Simulation summary

trigonal ZrSn₃S₈ (space group P3m1, trigonal), P substitutional on S (PS) (site 4 of 8), 1 of 24 replaced by mTASK -> net spin magnetisation per cell 1 μ_B, largest atomic spin magnetic moment 0.367 μ_B
CdI2-type SiS₂, Fe substitutional on Si (FeSi), 1 of 9 replaced by r2SCAN+D3(BJ) -> net spin magnetisation per cell 2 μ_B, largest atomic spin magnetic moment 1.998 μ_B